Simulation summary

When SbSe$_{2}$ (space group C2/m) (ε$_{biax}$ = +1% in the (001) plane) is calculated with HSE06+D3, the longest distance from Sb to its first shell of neighbours is 2.890 Å and the strain normal to the (001) plane is -0.577 %.